Computed values

Q: What does r2SCAN-D4/SMD//B3LYP-D4 give for Si–H bond cleavage in the silicon cluster model SiH(SiH3)2-H by HF2⁻ in aqueous solution (1 further explicit water, etchant at 1 mol/L, associative path) (remark: this method missed its lab check; with so few waters the separated reactants lie too high, so the etchant seems too reactive)?
A: The free energy of the pre-reaction complex with respect to the isolated reactants at 25 °C is 32.4 kJ/mol, the activation free energy from the separated reactants to the first transition state (Si–F bond formation) at 25 °C is 65.3 kJ/mol, the Gibbs free energy of the intermediate (adduct) relative to the separated reactants at 25 °C is 60.8 kJ/mol, the Gibbs energy of the second transition state relative to the separated reactants (Si-F forms, Si-H breaks and H transfer, 25 °C) is 87.2 kJ/mol and the relative Gibbs energy of the post-reaction complex (25 °C, separated reactants as zero) is -42.7 kJ/mol.

Q: What does PBE0-D3(BJ)/SMD//B3LYP-D4 give for the aqueous Ge(SiH3)(OH)2-SiH3 + HF + H3O⁺ reaction (Ge–Si cleavage, SiGe cluster model) (3 extra explicit H2O, [preassociated etchant] = 1 M, associative mechanism) (remark: this method missed its lab check)?
A: The free energy of the pre-reaction complex with respect to the isolated reactants at 25 °C is 3.1 kJ/mol, the G(TS1) − G(separated reactants) for Ge–F bond formation with H transfer at 25 °C is 19.8 kJ/mol, the ΔG(INT1, adduct) at 25 °C relative to separated reactants is 6.0 kJ/mol, the Gibbs free energy of the second intermediate (bond cleaved, new group on the central atom) relative to the separated reactants at 25 °C is 158.2 kJ/mol and the relative Gibbs energy of the post-reaction complex (25 °C, separated reactants as zero) is -13.4 kJ/mol.

Task: estimate the ωB97M-V/C-PCM//B3LYP-D4 result for the Si(NHSiH3)3-NH2 + H3PO4 reaction in water (Si–N bond breaking, silicon nitride cluster model) (associative attack at 1 molar etchant, with 3 more water molecules included explicitly) (remark: this method missed its lab check).
Answer: free energy of the pre-reaction complex with respect to the isolated reactants at 25 °C 5.7 kJ/mol, activation free energy from the separated reactants to the first transition state (Si–O bond formation) at 25 °C 32.3 kJ/mol, ΔG(INT1, adduct) at 25 °C relative to separated reactants -18.1 kJ/mol, free energy of the hydrogen-transfer transition state TS2 with respect to the isolated reactants at 25 °C -7.8 kJ/mol, G(INT2, adduct) − G(separated reactants) at 25 °C -9.1 kJ/mol and Gibbs free energy change from the isolated reactants to transition state 3 (silicon–nitrogen bond scission) at 25 °C 3.0 kJ/mol

Q: What does LC-ωPBE-D3(BJ)/SMD//B3LYP-D4 give for Ge–Ge bond cleavage in the SiGe cluster model GeH(SiH3)2-GeH3 by HF2⁻ in aqueous solution (1 M etchant, +3 explicit H2O, direct reaction, no adduct formed) (remark: this method missed its lab check)?
A: The free energy of the pre-reaction complex with respect to the isolated reactants at 25 °C is 28.5 kJ/mol, the ΔG(TS1) vs. separated reactants (Ge-F forms, Ge-Ge breaks, 25 °C) is 183.3 kJ/mol, the intermediate free energy referenced to the free reactants (bond broken, entering group bonded to the centre, 25 °C) is 171.4 kJ/mol and the relative Gibbs energy of the post-reaction complex (25 °C, separated reactants as zero) is 52.0 kJ/mol.

Task: estimate the LC-ωPBE-D3(BJ)/SMD//B3LYP-D4 result for the Si–O bond-breaking reaction in aqueous OH⁻ etching of strained SiO2, modeled at Si(OH)2-O in the ring cluster Si(OH)2O(SiH2O) (associative attack at 1 molar etchant, with 3 more water molecules included explicitly) (remark: this method missed its lab check).
Answer: free energy of the pre-reaction complex with respect to the isolated reactants at 25 °C -24.7 kJ/mol, ΔG(INT1, adduct) at 25 °C relative to separated reactants 10.2 kJ/mol, free energy of the hydrogen-transfer transition state TS2 with respect to the isolated reactants at 25 °C 15.6 kJ/mol, G(INT2, adduct) − G(separated reactants) at 25 °C 13.9 kJ/mol, Gibbs energy of the third reaction intermediate (adduct) minus the summed Gibbs energies of the individual reactants at 25 °C -49.0 kJ/mol and free energy of the Si–O bond-breaking transition state TS4 relative to the isolated reactants at 25 °C -44.4 kJ/mol

Task: estimate the PBE0-D3(BJ)/SMD//B3LYP-D4 result for the aqueous cleavage of the Si-O bond of Si(CH3)2-O in the ring Si(CH3)2O(SiH2O)2 (a cluster model of a low-k organosilicate) by HF (associative attack at 1 molar etchant, with 3 more water molecules included explicitly) (remark: this method missed its lab check).
Answer: free energy of the pre-reaction complex with respect to the isolated reactants at 25 °C 29.7 kJ/mol, Gibbs free energy of the intermediate (adduct) relative to the separated reactants at 25 °C 92.1 kJ/mol and relative Gibbs energy of the post-reaction complex (25 °C, separated reactants as zero) 5.3 kJ/mol

Task: estimate the PBE0-D3(BJ)/SMD//B3LYP-D4 result for the cleavage of the In–As bond by H2SO4 in water for the In(OH)2(H2O)-AsH2 cluster model of InAs (reactants plus 3 explicit H2O, preformed etchant complex conc. 1 M, incoming group attaches to the metal first) (remark: this method missed its lab check; includes the metal's uptake of water; the metal may hold too few waters).
Answer: free energy of the pre-reaction complex with respect to the isolated reactants at 25 °C -86.3 kJ/mol, free energy of intermediate 1 (bond not yet cleaved, new ligand other than water bound to the metal) at 25 °C with respect to the separated reactants -95.2 kJ/mol, relative Gibbs energy of TS2 (2 H transfers, 25 °C, separated reactants = 0) -10.7 kJ/mol, ΔG of the second intermediate vs. separated reactants (bond intact, new ligand other than H2O on the metal, 25 °C) -44.8 kJ/mol, TS3 free energy referenced to the free reactants (In-O bond making, 25 °C) -38.3 kJ/mol and G_rel of intermediate 3 (bond intact, new non-H2O ligand on metal, zero at separated reactants, 25 °C) -43.6 kJ/mol

Q: What does DLPNO-CCSD(T)/CBS//B3LYP-D4 plus ωB97M-V/SMD solvation give for the reaction of the OH⁻ anion with SiH3–SnH3 (model compound for SiGeSn) that cleaves the Si–Sn linkage in water (associative attack at 1 molar etchant, with 3 more water molecules included explicitly) (remark: this method missed its lab check)?
A: The free energy of the pre-reaction complex with respect to the isolated reactants at 25 °C is 33.7 kJ/mol, the activation free energy from the separated reactants to the first transition state (Si–O bond formation) at 25 °C is 57.9 kJ/mol, the ΔG(INT1, adduct) at 25 °C relative to separated reactants is 42.8 kJ/mol, the ΔG_TS2 relative to the free reactants (Si-Sn breaking, T = 25 °C) is 46.3 kJ/mol, the Gibbs free energy of the second intermediate (bond cleaved, new group on the central atom) relative to the separated reactants at 25 °C is -22.7 kJ/mol and the ΔG‡ for H transfer via TS3 measured from the separated reactants at 25 °C is 10.7 kJ/mol.

Q: What does LC-ωPBE-D3(BJ)/SMD//B3LYP-D4 give for the cleavage of the W–O bond by HBr in water for the WO2(OH)-OWO2OH cluster model of WO3 (reactants plus 3 explicit H2O, preformed etchant complex conc. 1 M, incoming group attaches to the metal first) (remark: this method missed its lab check; includes the metal's uptake of water; the metal may hold too few waters; forms with a further bridge, which can be much lower, were left out)?
A: The free energy of the pre-reaction complex with respect to the isolated reactants at 25 °C is -20.4 kJ/mol, the activation free energy from the separated reactants to the first transition state (W–Br bond formation) at 25 °C is 27.1 kJ/mol, the ΔG of the intermediate vs. separated reactants (bond intact, new ligand other than H2O on the metal, 25 °C) is -20.4 kJ/mol, the ΔG_TS2 relative to the free reactants (W-O breaking, T = 25 °C) is 12.5 kJ/mol and the relative Gibbs energy of the post-reaction complex (25 °C, separated reactants as zero) is -7.0 kJ/mol.

Q: What does r2SCAN-D4/SMD//B3LYP-D4 give for the aqueous oxidation of the Si-Si bond of SiH-Si across the dimer of a nine-atom cage cut from Si(100) and capped with H (a cluster model of silicon) by HO2⁻ (3 extra explicit H2O, [etchant] = 1 M, multistep oxidation pathway) (remark: this method missed its lab check)?
A: The free energy of the pre-reaction complex with respect to the isolated reactants at 25 °C is 22.5 kJ/mol, the activation free energy from the separated reactants to the first transition state (Si–O bond formation) at 25 °C is 30.7 kJ/mol, the G_rel (intermediate, scissile bond intact, 25 °C, zero at separated reactants) is 15.0 kJ/mol, the TS2 free energy at 25 °C referenced to infinitely separated reactants (Si-O bond making, Si-Si and O-O bond breaking) is 12.5 kJ/mol and the relative Gibbs energy of the post-reaction complex (25 °C, separated reactants as zero) is -478.0 kJ/mol.

Task: estimate the r2SCAN-D4/SMD//B3LYP-D4 result for the reaction in which HO2⁻ in water oxidizes the silicon–silicon bond of the Si model cluster Si(SiH3)2(OH)-SiH3 (4 extra explicit H2O, [etchant] = 1 M, multistep oxidation pathway) (remark: this method missed its lab check).
Answer: free energy of the pre-reaction complex with respect to the isolated reactants at 25 °C -21.0 kJ/mol, activation free energy from the separated reactants to the first transition state (Si–O bond formation) at 25 °C 18.8 kJ/mol, Gibbs free energy of the intermediate (adduct) relative to the separated reactants at 25 °C -3.1 kJ/mol, second transition-state free energy at 25 °C for silicon–oxygen bond formation with hydrogen transfer and cleavage of the Si–Si and O–O bonds, referenced to infinitely separated reactants -10.6 kJ/mol and relative Gibbs energy of the post-reaction complex (25 °C, separated reactants as zero) -520.7 kJ/mol

Q: What does LC-ωPBE-D3(BJ)/SMD//B3LYP-D4 give for the aqueous oxidation of the Si-H bond of Si(OH)-H on an edge of a ten-atom cage cut from silicon and capped with H, as on a (100) face (a cluster model of silicon) by HO2⁻ (3 further explicit waters, etchant at 1 mol/L, multistep oxidation) (remark: this method missed its lab check)?
A: The free energy of the pre-reaction complex with respect to the isolated reactants at 25 °C is -9.0 kJ/mol, the activation free energy from the separated reactants to the first transition state (Si–O bond formation) at 25 °C is 26.8 kJ/mol, the Gibbs free energy of the intermediate (adduct) relative to the separated reactants at 25 °C is 11.0 kJ/mol, the ΔG(25 °C) for separated reactants → TS2 (Si–H and O–O cleavage with H–O formation and H transfer) is 72.3 kJ/mol and the relative Gibbs energy of the post-reaction complex (25 °C, separated reactants as zero) is -451.2 kJ/mol.

Task: estimate the PBE0-D3(BJ)/SMD//B3LYP-D4 result for the aqueous cleavage of the Si-O bond of SiH2(SiH3)-OH (a cluster model of silicon) by HF2⁻ (3 further explicit waters, etchant at 1 mol/L, associative path) (remark: this method missed its lab check).
Answer: free energy of the pre-reaction complex with respect to the isolated reactants at 25 °C 17.3 kJ/mol, activation free energy from the separated reactants to the first transition state (Si–F bond formation) at 25 °C 58.0 kJ/mol, Gibbs free energy of the intermediate (adduct) relative to the separated reactants at 25 °C 33.4 kJ/mol, free energy of the second transition state (Si–O bond breaking and 2 hydrogen transfers) with respect to the isolated reactants at 25 °C 41.7 kJ/mol and relative Gibbs energy of the post-reaction complex (25 °C, separated reactants as zero) 1.1 kJ/mol

Task: estimate the r2SCAN-D4/SMD//B3LYP-D4 result for the hydrolysis of the Si-H bond of Si(GeH3)2(SiH3)-H (SiGe cluster model) in water (pure water, 3 explicit water molecules added, via the associative pathway) (remark: this method missed its lab check).
Answer: free energy of the pre-reaction complex with respect to the isolated reactants at 25 °C 20.4 kJ/mol, Gibbs free energy of the intermediate (adduct) relative to the separated reactants at 25 °C 104.4 kJ/mol, free-energy change at 25 °C on going from the separated reactants to the second transition state (in which Si–H breaks and 2 H transfers occur) 118.5 kJ/mol and relative Gibbs energy of the post-reaction complex (25 °C, separated reactants as zero) -26.4 kJ/mol

Q: What does LC-ωPBE-D3(BJ)/SMD//B3LYP-D4 give for Si–H bond cleavage in the silicon cluster model SiH(SiH3)2-H by OH⁻ in aqueous solution (associative attack at 1 molar etchant, with 2 more water molecules included explicitly) (remark: this method missed its lab check)?
A: The free energy of the pre-reaction complex with respect to the isolated reactants at 25 °C is 31.3 kJ/mol, the activation free energy from the separated reactants to the first transition state (Si–O bond formation) at 25 °C is 42.8 kJ/mol, the ΔG(INT1, adduct) at 25 °C relative to separated reactants is 29.1 kJ/mol, the Gibbs free energy of the second intermediate (bond cleaved, new group on the central atom) relative to the separated reactants at 25 °C is 51.8 kJ/mol and the relative Gibbs energy of the post-reaction complex (25 °C, separated reactants as zero) is -54.6 kJ/mol.

Q: What does ωB97M-V/C-PCM//B3LYP-D4 give for the aqueous cleavage of the Sn-O bond of Sn(OH)3-OSn(OH)3 (a cluster model of SnO2) by HF (no further explicit waters, etchant at 1 mol/L, a path on which the metal first binds the new group) (remark: this method missed its lab check; includes the metal's uptake of water; the metal may hold too few waters; forms with a further bridge, which can be much lower, were left out)?
A: The free energy of the pre-reaction complex with respect to the isolated reactants at 25 °C is 3.6 kJ/mol, the free energy of intermediate 1 (bond not yet cleaved, new ligand other than water bound to the metal) at 25 °C with respect to the separated reactants is -55.1 kJ/mol, the free energy of the hydrogen-transfer transition state TS2 with respect to the isolated reactants at 25 °C is 11.3 kJ/mol, the ΔG of the second intermediate vs. separated reactants (bond intact, new ligand other than H2O on the metal, 25 °C) is -45.3 kJ/mol, the Gibbs free energy change from the isolated reactants to transition state 3 (tin–oxygen bond scission) at 25 °C is 2.6 kJ/mol and the relative Gibbs energy of the post-reaction complex (25 °C, separated reactants as zero) is 7.5 kJ/mol.

Q: What does DLPNO-CCSD(T)/CBS//B3LYP-D4 plus ωB97M-V/SMD solvation give for the reaction of the OH⁻ anion with GeH2(OH)–SiH3 (model compound for SiGe) that cleaves the Ge–Si linkage in water (associative attack at 1 molar etchant, with 3 more water molecules included explicitly) (remark: this method missed its lab check)?
A: The free energy of the pre-reaction complex with respect to the isolated reactants at 25 °C is 14.4 kJ/mol, the G(TS1) − G(separated reactants) for Ge–O bond formation with H transfer at 25 °C is 49.7 kJ/mol, the ΔG(INT1, adduct) at 25 °C relative to separated reactants is 41.6 kJ/mol, the ΔG_TS2 relative to the free reactants (Ge-Si breaking, T = 25 °C) is 96.3 kJ/mol, the Gibbs free energy of the second intermediate (bond cleaved, new group on the central atom) relative to the separated reactants at 25 °C is 78.7 kJ/mol and the ΔG‡ for H transfer via TS3 measured from the separated reactants at 25 °C is 89.0 kJ/mol.

Task: estimate the PBE0-D3(BJ)/SMD//B3LYP-D4 result for the reaction of the HF2⁻ ion with Ge(SiH3)3-H (a cluster model of SiGe) in water that breaks the Ge-H bond (1 M etchant, +3 explicit H2O, direct reaction, no adduct formed) (remark: this method missed its lab check).
Answer: free energy of the pre-reaction complex with respect to the isolated reactants at 25 °C 31.5 kJ/mol, Gibbs free energy of activation for Ge–F bond formation, Ge–H bond cleavage and H transfer at 25 °C relative to the separated reactants 141.8 kJ/mol and relative Gibbs energy of the post-reaction complex (25 °C, separated reactants as zero) 44.4 kJ/mol

Task: estimate the r2SCAN-D4/SMD//B3LYP-D4 result for Ge–H bond oxidation in GeH2(GeH3)-H (germanium cluster model) by aqueous H2O2 (3 additional explicit water molecules, 1 M etchant, single-step oxidation) (remark: this method missed its lab check).
Answer: free energy of the pre-reaction complex with respect to the isolated reactants at 25 °C 28.0 kJ/mol, GTS − ΣG(isolated reactants) (25 °C, Ge-O and H-O formed, Ge-H and O-O cleaved, 4 H transferred) 92.3 kJ/mol and relative Gibbs energy of the post-reaction complex (25 °C, separated reactants as zero) -335.7 kJ/mol

Q: What does ωB97M-V/SMD//B3LYP-D4 give for the aqueous oxidation of the Si-H bond of Si(OSiH3)(SiH3)2-H (a cluster model of silicon's native oxide) by peracetic acid (3 further explicit waters, etchant at 1 mol/L, multistep oxidation) (remark: this method missed its lab check)?
A: The free energy of the pre-reaction complex with respect to the isolated reactants at 25 °C is 25.0 kJ/mol, the Gibbs free energy of the first transition state (Si-O bond formation and 2 H transfers) relative to the separated reactants at 25 °C is 64.9 kJ/mol, the Gibbs free energy of the intermediate (adduct) relative to the separated reactants at 25 °C is 53.0 kJ/mol, the ΔG(25 °C) for separated reactants → TS2 (Si–H and O–O cleavage with H–O formation and H transfer) is 106.0 kJ/mol and the relative Gibbs energy of the post-reaction complex (25 °C, separated reactants as zero) is -418.0 kJ/mol.

Task: estimate the ωB97M-V/SMD//B3LYP-D4 result for the aqueous cleavage of the Si-O bond of Si(OSiH3)2(SiH3)-OSiH3 (a cluster model of silicon's native oxide) by HF2⁻ (associative attack at 1 molar etchant, with 3 more water molecules included explicitly) (remark: this method missed its lab check).
Answer: free energy of the pre-reaction complex with respect to the isolated reactants at 25 °C 36.9 kJ/mol, activation free energy from the separated reactants to the first transition state (Si–F bond formation) at 25 °C 43.2 kJ/mol, Gibbs free energy of the intermediate (adduct) relative to the separated reactants at 25 °C 36.0 kJ/mol, free energy of the second transition state (Si–O bond breaking and hydrogen transfer) with respect to the isolated reactants at 25 °C 51.3 kJ/mol and relative Gibbs energy of the post-reaction complex (25 °C, separated reactants as zero) 5.7 kJ/mol

Task: estimate the PBE0-D3(BJ)/SMD//B3LYP-D4 result for aqueous Si-O bond rupture in the Si(NH2)(OH)2-OSiH3 cluster model of Si oxynitride with OH⁻ as the etching species (associative attack at 1 molar etchant, with 3 more water molecules included explicitly) (remark: this method missed its lab check).
Answer: free energy of the pre-reaction complex with respect to the isolated reactants at 25 °C -7.7 kJ/mol, G(TS1) − G(separated reactants) for Si–O bond formation with H transfer at 25 °C 41.0 kJ/mol, Gibbs free energy of the intermediate (adduct) relative to the separated reactants at 25 °C 14.5 kJ/mol, ΔG_TS2 relative to the free reactants (Si-O breaking, T = 25 °C) 28.7 kJ/mol and relative Gibbs energy of the post-reaction complex (25 °C, separated reactants as zero) -17.7 kJ/mol

Task: estimate the ωB97M-V/SMD//B3LYP-D4 result for the aqueous cleavage of the Si-Ge bond of Si(GeH3)(OH)2-GeH3 (a cluster model of SiGe) by water (helped by NH3) (3 further explicit waters, etchant at 1 mol/L, associative path) (remark: this method missed its lab check).
Answer: free energy of the pre-reaction complex with respect to the isolated reactants at 25 °C 13.7 kJ/mol, ΔG(INT1, adduct) at 25 °C relative to separated reactants 57.1 kJ/mol, Gibbs free energy of the second intermediate (bond cleaved, new group on the central atom) relative to the separated reactants at 25 °C -3.1 kJ/mol, ΔG‡ for H transfer via TS3 measured from the separated reactants at 25 °C 14.6 kJ/mol and relative Gibbs energy of the post-reaction complex (25 °C, separated reactants as zero) -79.2 kJ/mol

Q: What does PBE0-D3(BJ)/SMD//B3LYP-D4 give for the aqueous cleavage of the Si-N bond of Si(NHSiH3)F2-NHSiH3 (a cluster model of silicon nitride) by HF with H3O⁺ (3 further explicit waters, etchant at 1 mol/L, its parts already together, associative path) (remark: this method missed its lab check)?
A: The free energy of the pre-reaction complex with respect to the isolated reactants at 25 °C is 27.3 kJ/mol, the ΔG(INT1, adduct) at 25 °C relative to separated reactants is 39.1 kJ/mol, the G(INT2, adduct) − G(separated reactants) at 25 °C is -4.7 kJ/mol, the ΔG‡ for H transfer via TS3 measured from the separated reactants at 25 °C is 11.1 kJ/mol, the Gibbs energy of the third reaction intermediate (adduct) minus the summed Gibbs energies of the individual reactants at 25 °C is -4.0 kJ/mol and the free energy ΔG of the fourth reaction intermediate referenced to infinitely separated reactants (adduct, 25 °C) is -58.5 kJ/mol.

Task: estimate the ωB97M-V/C-PCM//B3LYP-D4 result for the reaction of the OH⁻ anion with Ge(GeH3)2(OH)–SiH3 (model compound for SiGe) that cleaves the Ge–Si linkage in water (associative attack at 1 molar etchant, with 3 more water molecules included explicitly) (remark: this method missed its lab check).
Answer: free energy of the pre-reaction complex with respect to the isolated reactants at 25 °C 12.1 kJ/mol, G(TS1) − G(separated reactants) for Ge–O bond formation with H transfer at 25 °C 28.1 kJ/mol, ΔG(INT1, adduct) at 25 °C relative to separated reactants 28.3 kJ/mol, ΔG_TS2 relative to the free reactants (Ge-Si breaking, T = 25 °C) 72.7 kJ/mol, Gibbs free energy of the second intermediate (bond cleaved, new group on the central atom) relative to the separated reactants at 25 °C 69.6 kJ/mol and ΔG‡ for H transfer via TS3 measured from the separated reactants at 25 °C 84.8 kJ/mol

Q: What does r2SCAN-D4/SMD//B3LYP-D4 give for Si–O bond cleavage in Si(OCH2CH3)3-OCH2CH3 via acid hydrolysis with H3O⁺ in water (associative attack at 1 molar etchant, with 3 more water molecules included explicitly) (remark: this method missed its lab check; probably too high, as the hydronium must stay beside the bond)?
A: The free energy of the pre-reaction complex with respect to the isolated reactants at 25 °C is 12.4 kJ/mol, the G(TS1) − G(separated reactants) for Si–O bond formation with H transfer at 25 °C is 81.1 kJ/mol, the Gibbs free energy of the intermediate (adduct) relative to the separated reactants at 25 °C is 63.0 kJ/mol, the free energy of the second transition state (Si–O bond breaking and hydrogen transfer) with respect to the isolated reactants at 25 °C is 76.3 kJ/mol and the relative Gibbs energy of the post-reaction complex (25 °C, separated reactants as zero) is 14.9 kJ/mol.

Q: What does ωB97M-V/SMD//B3LYP-D4 give for silicon–fluorine bond cleavage in Si(OH)3-F by H3PO4 under aqueous conditions (associative attack at 1 molar etchant, with 3 more water molecules included explicitly) (remark: this method missed its lab check)?
A: The free energy of the pre-reaction complex with respect to the isolated reactants at 25 °C is 15.3 kJ/mol, the activation free energy from the separated reactants to the first transition state (Si–O bond formation) at 25 °C is 34.9 kJ/mol, the Gibbs free energy of the intermediate (adduct) relative to the separated reactants at 25 °C is 30.0 kJ/mol, the free energy of the second transition state (Si–F bond breaking and hydrogen transfer) with respect to the isolated reactants at 25 °C is 69.5 kJ/mol and the relative Gibbs energy of the post-reaction complex (25 °C, separated reactants as zero) is 36.6 kJ/mol.

Task: estimate the LC-ωPBE-D3(BJ)/SMD//B3LYP-D4 result for F⁻-induced Si-O bond rupture with NH4⁺ present in the SiF3-OSiH3 cluster model of SiO2 in aqueous media (3 extra explicit H2O, [preassociated etchant] = 1 M, associative mechanism) (remark: this method missed its lab check).
Answer: free energy of the pre-reaction complex with respect to the isolated reactants at 25 °C 35.2 kJ/mol, ΔG(INT1, adduct) at 25 °C relative to separated reactants -24.7 kJ/mol, relative free energy of TS2 at 25 °C (Si-O bond formation, separated reactants taken as zero) -5.1 kJ/mol, G(INT2, adduct) − G(separated reactants) at 25 °C -21.4 kJ/mol, Gibbs energy ΔG of transition state 3 (involving 3 hydrogen transfers) at 25 °C referenced to the reactants at infinite separation 6.7 kJ/mol and Gibbs energy of the third reaction intermediate (adduct) minus the summed Gibbs energies of the individual reactants at 25 °C -1.0 kJ/mol

Q: What does PBE0-D3(BJ)/SMD//B3LYP-D4 give for the HF2⁻-induced splitting of the Si–Si linkage in Si(OH)3-SiH3 (a molecular model of silicon) in water with NH4⁺ present (3 extra explicit H2O, [preassociated etchant] = 1 M, associative mechanism) (remark: this method missed its lab check)?
A: The free energy of the pre-reaction complex with respect to the isolated reactants at 25 °C is 7.4 kJ/mol, the activation free energy from the separated reactants to the first transition state (Si–F bond formation) at 25 °C is 45.0 kJ/mol, the ΔG(INT1, adduct) at 25 °C relative to separated reactants is 28.3 kJ/mol, the Gibbs free energy of TS2 (Si–Si bond cleavage) relative to the separated reactants at 25 °C is 60.7 kJ/mol, the Gibbs free energy of the second intermediate (bond cleaved, new group on the central atom) relative to the separated reactants at 25 °C is 40.6 kJ/mol and the free energy of the third transition state (Si–F bond forming, hydrogen transfer) with respect to the isolated reactants at 25 °C is 81.7 kJ/mol.

Task: estimate the ωB97M-V/SMD//B3LYP-D4 result for the reaction Si(OSiH3)F2-OSiH3 + CH3COOH (aq, Si-O cleavage, SiO2 cluster model) (associative attack at 1 molar etchant, with 3 more water molecules included explicitly) (remark: this method missed its lab check).
Answer: free energy of the pre-reaction complex with respect to the isolated reactants at 25 °C 26.9 kJ/mol, Gibbs free energy of the intermediate (adduct) relative to the separated reactants at 25 °C 49.2 kJ/mol, free energy of the second transition state (Si–O bond breaking and 2 hydrogen transfers) with respect to the isolated reactants at 25 °C 77.1 kJ/mol and relative Gibbs energy of the post-reaction complex (25 °C, separated reactants as zero) 65.2 kJ/mol

Task: estimate the LC-ωPBE-D3(BJ)/SMD//B3LYP-D4 result for the aqueous cleavage of the Hf-O bond of Hf(OH)3-OZr(OH)3 (a cluster model of doped or mixed HfO2) by HF2⁻ (3 further explicit waters, etchant at 1 mol/L, a path on which the metal first binds the new group) (remark: this method missed its lab check; includes the metal's uptake of water; the metal may hold too few waters; forms with a further bridge, which can be much lower, were left out).
Answer: free energy of the pre-reaction complex with respect to the isolated reactants at 25 °C -57.7 kJ/mol, activation free energy from the separated reactants to the first transition state (Hf–F bond formation) at 25 °C -37.4 kJ/mol, free energy of intermediate 1 (bond not yet cleaved, new ligand other than water bound to the metal) at 25 °C with respect to the separated reactants -97.1 kJ/mol, Gibbs free energy of TS2 (Hf–F bond formation with H transfer) relative to the separated reactants at 25 °C -60.5 kJ/mol, ΔG of the second intermediate vs. separated reactants (bond intact, new ligand other than H2O on the metal, 25 °C) -134.6 kJ/mol and Gibbs energy ΔG of transition state 3 (involving 2 hydrogen transfers) at 25 °C referenced to the reactants at infinite separation -103.9 kJ/mol

Task: estimate the ωB97M-V/SMD//B3LYP-D4 result for the cleavage of the Si–N bond by HF in water for the Si(OH)3-NHSi(CH3)3 cluster model of SiCN (associative attack at 1 molar etchant, with 3 more water molecules included explicitly) (remark: this method missed its lab check).
Answer: free energy of the pre-reaction complex with respect to the isolated reactants at 25 °C 14.8 kJ/mol, activation free energy from the separated reactants to the first transition state (Si–F bond formation) at 25 °C 23.3 kJ/mol, Gibbs free energy of the intermediate (adduct) relative to the separated reactants at 25 °C -22.5 kJ/mol, ΔG_TS2 relative to the free reactants (Si-N breaking, T = 25 °C) -6.4 kJ/mol and relative Gibbs energy of the post-reaction complex (25 °C, separated reactants as zero) -34.7 kJ/mol